| compound | symmetry | system | theory | remark | result | lab value |
|---|---|---|---|---|---|---|
| Ir4PtAl5 | No. 123 | - | r2SCAN+SOC | - | density of states N(E) averaged over approximately E_F ± 0.4 eV 0.201 states/eV per atom | - |
| Ti2Co2Pd | P4/mbm | (100) surface, 13.5 Å film | r2SCAN | - | average nearest-neighbour interatomic distance 2.453 Å; slab thickness between the outermost nuclei 12.02 Å; shortest interatomic distance 2.322 Å | - |
| Ni5Ge | No. 12 | (100)-oriented surface, slab thickness = 3.7 Å | r2SCAN+rVV10 | - | work function 4.1 eV | - |
| α-BaZrP2O8 | No. 12 | neutral missing oxygen atom (site 1 of 3), 36-atom simulation cell | r2SCAN+D3(BJ)-ATM | - | computed widest band gap in the vicinity of the Fermi level 3.540 eV; computed electronic gap between occupied and empty levels 3.540 eV | - |
| ramsdellite titanium dioxide | No. 62 | rhenium incorporated on the titanium sublattice, 1 out of 8 | PBEsol | - | substitutional energy 5.9 eV | - |
| AgZnAsO4 | No. 82 | - | LDA | doubtful: it includes the strain energy of another functional's geometry | E_form -1.3 eV atom⁻¹ | - |
| Ta3MnRu2 | - | (110) film, about 9 Å thick | HSE06 | - | computed band-gap energy 0.0 eV | - |
| Hg2SiTe4 | No. 82 | boron incorporated on the silicon sublattice, 1 out of 5 | MACE-MPA-0 (machine-learned potential) | - | substitutional energy 1.1 eV | - |
| SiTe | R-3m | Al substituting for Si, 1 in 14 | r2SCAN+rVV10 | - | density of states N(E) averaged over approximately E_F ± 0.4 eV 0.104 states/eV per atom | - |
| NaYTl2Cl6 | No. 148 | (11-20)-oriented surface, slab thickness = 15.0 Å | r2SCAN+SOC | doubtful: it includes the strain energy of another functional's geometry | specific surface energy 0.3 J m⁻² | - |
| BaMg2P2 | I4/mmm | Se substituting for P, 1 in 18 | HSE06 | - | computed widest band gap in the vicinity of the Fermi level 1.289 eV; computed electronic gap between occupied and empty levels 0.000 eV | - |
| Ru3Ir2Cu2Al3 | P-1 | - | r2SCAN+D3(BJ) | - | density of states N(E) averaged over approximately E_F ± 0.4 eV 0.848 states/eV per atom | - |
| UWB4 | No. 65 | neutral oxygen interstitial, 24-atom simulation cell | PBEsol | doubtful | total spin moment per cell 0.000 μ_B; maximum local spin moment 0.000 μ_B | - |
| AgCl | P42/mnm | (100) surface, 14.1 Å film | HSE06 | - | computed minimum direct energy gap 2.458 eV | bulk AgCl (Fm-3m): smallest direct gap = 5.15 eV |
| TiSb | P213 | - | r2SCAN | - | D_calc 7.184 g/cm3; average nearest-neighbour interatomic distance 2.790 Å; a-axis length 5.393 Å; average nearest-neighbor distance around Sb (CN = 13) 3.099 Å | - |
| Ti2NbCN2 | I4mm | (110) surface, 8.6 Å film | HSE06 | - | work function 3.0 eV | - |